When monoclinic HfO2 (P21/c) alloyed with Sc and Nb at 3.12% and 3.12% of the metal sites, respectively (fully relaxed, single Hf30ScNbO64 SQS) is calculated with HSE06 on r2SCAN+rVV10 geometries (remark: not checked against measurements), the calculated band gap (counting any defect levels) is 4.53 eV.

When AlN (wurtzite), Ca content 8.33% and Si content 8.33% of cation sites (Al40Ca4Si4N48 SQS (one configuration), (0001) film strained biaxially by -1%, homogeneous +P to -P or reverse switching through the layered hexagonal structure) is calculated with HSE06 on r2SCAN+rVV10 geometries (remark: not checked against measurements), the switching barrier is 543.0 meV per formula unit.

We ran HSE06 ΔSCF on r2SCAN+rVV10 geometries on a surface Al atom (bonded to 2 F and 2 O, and to O of the adsorbate; 1.2 Å below the adsorbate-free surface's top heavy atom) beside adsorbed atomic O on amorphous Al2O3 surface at a coverage of 7.2 F atoms per nm² (adsorbed at an areal density of 0.90/nm²) (remark: its lab check passed, but had no case like this; one small patch, and a learned potential made the glass; the surface is metastable, as it has a lower form; a bond of the surface opens) and found that its core-level Al 2p3/2 binding-energy shift (relative to the substrate's own line) is -0.62 eV.

We ran rev-vdW-DF2 on the transition state of oxygen in-diffusion at the silicon-terminated NbSi2(10-12) surface (the most weakly bound atom of an adsorbed layer of 4.9 O atoms/nm² (5 per cell), with the others left on the surface, between its most stable site up to 2.15 Å deep and that 2.15 to 4.3 Å deep) and found that its vibrational frequency of O in the fixed host (lower of two modes across the path) is 260 cm⁻¹ and its vibrational frequency of O in the fixed host (higher of two modes across the path) is 757 cm⁻¹.

When the aqueous ligand substitution [Sn(OH)4(H2O)2] + NH3 → [Sn(NH3)(OH)4(H2O)] + H2O is calculated with r2SCAN-D4/SMD//B3LYP-D4 with 12 explicit outer waters (remark: not checked against measurements, and ωB97M-V/SMD's mean absolute error on binding constants is 1.8 log units), the log10 of the equilibrium constant at 25 °C is 4.7.

When the gas-phase insertion transition state [BBr3···SiCl2]‡ leading to BBr2SiBrCl2 (singlet reaction channel) is calculated with ωB97X-D3(BJ), the B-Br distance (breaking bond) is 1.93 Å, the B-Br Mayer bond order (breaking bond) is 1.24, the B-Si distance (forming bond) is 2.81 Å, the B-Si Mayer bond order (forming bond) is 0.18, the Si-Br distance (forming bond) is 3.04 Å and the Si-Br Mayer bond order (forming bond) is 0.18.

When the reaction [CHO2]* + HfCl4 → Cl* + [CHO2]HfCl3* at a full inhibitor layer of HCOOH (bound by HCOOH → CHO2* + ½ H2; 7.4 per nm²) on clean (110) surface of tungsten (1.48 nm² periodic slab, gas held at 10 Pa) is calculated with transition-state theory on optB88-vdW//r2SCAN+rVV10 (remark: not checked against measurements; from a constrained structure, not a true saddle; the product can fall back, so it assumes a further step that takes 1 s; with estimated vibrations), the log10 of the net rate per site in s⁻¹, ignoring competing reactions (150 °C) is -22.4, the log10 of the net rate per site in s⁻¹, ignoring competing reactions (250 °C) is -18.2 and the log10 of the net rate per site in s⁻¹, ignoring competing reactions (350 °C) is -17.0.

We ran r2SCAN+rVV10 on initially clean rutile SnO2(110) with 1.6 adsorbed HCl molecules per nm² (1.29 nm² supercell) (remark: sensitive to the slab's thickness) and found that its mean Bader charge (added Cl bonded to 1 Sn) is -0.61 e and its mean Cl-Sn bond length (added Cl bonded to 1 Sn) is 2.392 Å.

We ran DFT-HSE06 on Rh(Si) in diamond cubic Si (remark: not converged with the cell's size; less sure for a partly filled d or f shell) and found that its transition level above valence band (0/-1) is 0.97 eV and its transition level below conduction band (0/-1) is 0.17 eV. As measured, Si (Fd-3m) has a defect level below the conduction band of 0.33 eV (for Rh, acceptor, substitutional, hydrogenated sample) and a defect level below the conduction band of 0.31 eV (for Rh, acceptor, substitutional).

We ran optB88-vdW//rev-vdW-DF2 on the dissociation step *CH2CCC → *CH2C + *C2 on the (111) facet of NiSi terminated by both Ni and Si (remark: the same calculation in rev-vdW-DF2 missed its lab check; the surface itself rearranges; the barrier may be far too high, as the path may not begin at the reactant's lowest pose) and found that its activation barrier from the adsorbed reactant is 1.97 eV.

When a threefold-coordinated Ga atom with one dangling bond and three As neighbours, near the interface between HfO2 and GaAs(110) (1.0 Å into the GaAs from interface 1, the upper (110) face of GaAs against HfO2, total charge 0, reaction: Ga• + H2 → Ga-H + H) is calculated with r2SCAN+rVV10 (remark: one path at one site in one model; the H2 is bound to the site; the released atom ends up bonded, not free; not checked against measurements), the energy of the initial state relative to the neutral dangling bond alone and H2 in the gas is 0.21 eV, the energy of the transition state relative to the neutral dangling bond alone and H2 in the gas is 0.92 eV and the reaction energy from separated reactants to separated products is 1.48 eV.

When Mo on Cu(111)-supported pseudomorphic bilayer Zn (one adatom) is calculated with r2SCAN+rVV10 (remark: this method missed its lab check on metal adatoms; probably depends on the cell's size; functionals disagree on its spin; the added element's arrangement is assumed; one such structure, met by chance), the adsorption energy from the free atom, once it has entered or rearranged the surface is -2.012 eV.

We ran optB86b-vdW on a bilayer of MoSSe (Se-Mo-S from the bottom) on MoSSe (S-Mo-Se from the bottom) sliding from AbA BaB to AbA CbC stacking (registry given bottom first, anions in caps) (remark: not checked against measurements) and found that its lattice constant (fixed at the lone layer's) is 3.225 Å.

We ran r2SCAN+rVV10 on the reaction Ru(chd)(CO)3 → Ru(chd)(CO)2* + CO (Ru(chd)(CO)3 = tricarbonyl(1,3-cyclohexadiene)ruthenium) on methylated amorphous SiO2 (a model of SiOCH), with 2.8 Si-CH3 and 1.4 OH per nm² (1.45 nm² cell) (remark: not checked against measurements; one patch of a glass that a learned potential made; the slab may have a lower form) and found that its reaction energy (from the separated reactants to the adsorbed products) is 0.68 eV, its reaction energy (from the separated reactants to the separated products) is 1.00 eV and its desorption energy of the gaseous product is 0.33 eV.

We ran ωB97X-D3(BJ) on the gas-phase abstraction Rh(Me-amd)(CO)2 + H → Rh(CH3NC(CH3)NCH2)(CO)2 + H2 (Me-amd: N,N'-dimethylacetamidinate) and found that its Hirshfeld charge on the Rh in the first product is 0.19 e, its H-H distance (new bond in the second product) is 0.76 Å and its H-H Mayer bond order (new bond in the second product) is 1.00.

We ran DFT-r2SCAN on Mn(i) in β-N4Si3 in P6_3/m (remark: a lower state may be missing) and found that its local moment on the Mn atom (charge +2, in its PAW sphere) is 4.50 μB, its local moment on the Mn atom (charge +1, in its PAW sphere) is 3.71 μB, its local moment on the Mn atom (charge 0, in its PAW sphere) is 3.03 μB, its local moment on the Mn atom (charge -2, in its PAW sphere) is 3.15 μB, its local moment on the Mn atom (charge -3, in its PAW sphere) is 3.39 μB and its local moment on the Mn atom (charge -4, in its PAW sphere) is 1.03 μB.

We ran r2SCAN + Boltzmann transport with a constant mean free path on tetragonal Au4In2K in I4/mcm (relaxed using the r2SCAN functional) (remark: not checked against measurements) and found that its transverse orbital magnetoresistance Δρ/ρ (averaged over three axes, with field times mean free path at 100 T nm) is 7.9 %, its transverse orbital magnetoresistance Δρ/ρ (averaged over three axes, with field times mean free path at 1000 T nm) is 120 %, its longitudinal orbital magnetoresistance Δρ/ρ (averaged over three axes, with field times mean free path at 100 T nm) is 4.6 % and its longitudinal orbital magnetoresistance Δρ/ρ (averaged over three axes, with field times mean free path at 1000 T nm) is 50 %.

When orthorhombic B4Rh5Sr2 in Fmmm (relaxed using the r2SCAN functional, a the shortest axis and c the longest) is calculated with PBEsol + Boltzmann transport with a constant mean free path (remark: the same calculation in r2SCAN missed its lab check), the ordinary weak-field Hall coefficient at 295 K (negative if electron-like) (field along a) is 1.51 ×10⁻¹⁰ m³/C, the ordinary weak-field Hall coefficient at 295 K (negative if electron-like) (field along b) is 6.04 ×10⁻¹⁰ m³/C, the ordinary weak-field Hall coefficient at 295 K (negative if electron-like) (field along c) is 5.76 ×10⁻¹⁰ m³/C and the ordinary weak-field Hall coefficient at 295 K (negative if electron-like) (averaged over directions) is 4.43 ×10⁻¹⁰ m³/C.

When an ordered monolayer of the thiol C8H18S (R-SH → RS* + H*, R = octyl, H* on a surface anion) on (-111) face of bare monoclinic HfO2 is calculated with r2SCAN+rVV10 on rev-vdW-DF2 geometries (remark: this kind of calculation missed its lab check; at one density or more, protons moved, so the layer isn't quite the equation's product), the packing density with the lowest energy per molecule (out of 2.29 and 4.58) is 2.29 molecules/nm².

When S at the Σ13 (431) symmetric tilt grain boundary about [-111] in bcc Mo (area per solute atom of 1.01 nm²) is calculated with DFT-r2SCAN (remark: this method missed its lab check), the segregation energy from a substitutional site in bulk Mo (negative if bound) (most stable site) is -2.10 eV.

When t-phase Hf0.5Zr0.5O2 (P42/nmc) with 3.12% Ca (cation-site basis) and 1.56% compensating O vacancies (O-site basis) (epitaxially strained to the (111) plane of the polar phase at -3% biaxial strain, in its own lowest-energy orientation, single Zr16Hf15CaO63 SQS) is calculated with DFT (LDA) (remark: the same calculation in r2SCAN+rVV10 missed its lab check; the tetragonal cell is distorted, and is tetragonal only on average), the energy relative to the polar Pca21 film is -26.7 meV per formula unit.

We ran PBEsol + transition-state theory with r2SCAN vibrations on Hf–vacancy pair on the Si sublattice in tetragonal Hf2Si in I4/mcm (remark: the same calculation in r2SCAN missed its lab check on diffusion in compounds; a lower path may exist) and found that its log10 of the defect's own diffusion coefficient in cm²/s at 300 °C (in the basal plane) is -49.8.

When solid Ni(C6H14PSe2)2 (C6H14PSe2 has SMILES CC(C)P(=[Se])([Se-])C(C)C) (molecular solid crystallizing in P21/c, primitive cell containing 2 formula units) is calculated with rev-vdW-DF2 (remark: this method missed its lab check on differences between like compounds; probably too high, as the crystal has no thermal expansion or disorder; a very soft mode may overstate the entropy and pressure), the sublimation entropy at 298 K and 1 bar is 271 J/(mol K).

When the P(C)–H(i) complex in 4H-CSi (4H polytype, charge +1, spin 1/2, on the hexagonal site of C, about Cs symmetry, nucleus: Si with 4 C at 1.87 to 1.89 Å, 4.08 Å from the atom with the most spin, mean of 2 alike) is calculated with DFT-HSE06 (remark: this charge is never the stable one; the isotropic part lacks core polarization), the isotropic ²⁹Si hyperfine coupling a is -15.5 MHz and the axial ²⁹Si hyperfine coupling b (A∥ = a + 2b) is -1.66 MHz.

When the gas-phase DEA reaction RhFCl + e⁻ → RhF⁻ + Cl is calculated with r2SCAN-D4//ωB97X-D3(BJ) (remark: not checked against measurements; a ground state's spin is unsure; an electronic state is unsure), the thermochemical threshold energy at 0 K is 2.33 eV.

When the reaction CO* → C* + O* on Al-terminated Al3Ta(110) is calculated with harmonic transition-state theory on rev-vdW-DF2 (remark: this method missed its lab check on barriers), the log10 of the forward rate constant in s⁻¹ (200 °C) is 4.2, the log10 of the forward rate constant in s⁻¹ (300 °C) is 5.5, the log10 of the forward rate constant in s⁻¹ (400 °C) is 6.5, the log10 of the backward rate constant in s⁻¹ (300 °C, per site at unit coverages) is -0.4 and the log10 of the reaction probability per collision from the gas (300 °C) is -2.4.

We ran DFT-r2SCAN on a Ga atom (bonded to 4 O; 3.55 Å from the defect) (the lower in coupling of 2 such) at an O vacancy holding two H (charge +2; as one H on metal and a hydroxyl; the missing O was bonded to 3 Ga; nearest metals Ga at 1.6 Å, Ga at 2.0 Å, Ga at 2.3 Å, Zn at 3.1 Å and Ga at 3.2 Å) in amorphous gallium zinc oxide with an atomic Ga:Zn ratio of 2:1 (remark: such values missed their lab check; a learned potential made the glass) and found that its quadrupole coupling C_Q of ⁷¹Ga is -20.7 MHz and its field-gradient asymmetry η is 0.30.

We ran HISS on Sc on Ga's site next to a vacancy of Ga in wurtzite GaN in P63mc (net spin 2 μB at charge -1 and 1 μB at charge -2) (remark: such values missed their lab check) and found that its emission width at 0 K (electron capture at charge -1) is 0.45 eV and its emission width at 0 K (hole capture at charge -2) is 0.43 eV.

We ran PBE0-D3(BJ)//ωB97X-D3(BJ) on dissociative electron capture by gaseous Ta(SH)3 to form the Ta(SH)2⁻ anion and neutral SH (remark: not checked against measurements; a ground state's spin is unsure; the neutral has a lower form) and found that its thermochemical threshold energy at 0 K is 2.62 eV.

We ran PBE0-D3(BJ)//ωB97X-D3(BJ) on the gas-phase dissociative ionization e⁻ + GaMe3(NHMe2) → GaMe3 + HNMe2⁺ + 2 e⁻ (remark: not checked against measurements) and found that its thermochemical threshold energy at 0 K is 8.87 eV.

We ran DFT-r2SCAN on an O atom (bonded to 3 Ga; 3.33 Å from the defect) at an O vacancy holding one H (charge -1; as H on metal; the missing O was bonded to 1 In and 2 Ga; nearest metals Ga at 1.8 Å, In at 2.0 Å, Ga at 2.7 Å, Ga at 3.0 Å and Ga at 3.5 Å) in amorphous indium gallium oxide with an atomic In:Ga ratio of 3:1 (remark: such values missed their lab check; a learned potential made the glass; it may ionize in a larger cell; metals trap two of the electrons, and in HSE06 such forms are almost never as stable as charge +1) and found that its quadrupole coupling C_Q of ¹⁷O is 6.57 MHz and its field-gradient asymmetry η is 0.39.

We ran r2SCAN+SOC on cubic In2Pt in Fm-3m (relaxed using the r2SCAN functional) and found that its ballistic conductance per area (across the (001) plane) is 0.769 ×10¹⁵ S/m², its ballistic conductance per area (across the (110) plane) is 0.745 ×10¹⁵ S/m² and its ballistic conductance per area (across the (111) plane) is 0.783 ×10¹⁵ S/m².